DFT results

formula & space group & method & result \\
\hline
CsGeIBr2 & P2_12_12_1 & r2SCAN+rVV10 & magnetic moment per atom 0.0 μB per atom \\
Ba2InTaO6 & Fm-3m & a calculation of effective masses (r2SCAN on HSE06's structure, without spin-orbit coupling) & hole effective mass in the lightest direction 2.13 m₀; hole effective mass in the heaviest direction 2.13 m₀; vertical energy spacing from the valence band edge to the next band below 0.00 eV; minimum CB to CB+1 separation ΔE_min around the CBM 0.00 eV; minimum VB1–VB2 splitting over states near the VBM 0.00 eV \\